- ZrLi$_2$Na$_2$S$_2$O$_2$ (space group C2/m): TASK theoretical E$_g$^dir 2.799 eV
- In4AlP4As (space group R3m), +1% biaxial strain in the (11-20) plane: HSE06 lattice strain perpendicular to the (11$\bar{2}$0) planes -0.637 %
- Pt$_2$V$_2$Se$_5$Te$_3$ (space group P3m1): r²SCAN+rVV10 spin polarisation near the Fermi level 65.29 %, maximum spin magnetic moment on a single atom 1.680 μB
- Co (space group Fm$\bar{3}$m): PBEsol+DMFT long-time d-shell moment in the paramagnet (maximum over sites) 0.623 μB, largest instantaneous d-shell magnetic moment 1.581 μB, quasiparticle mass enhancement 2.000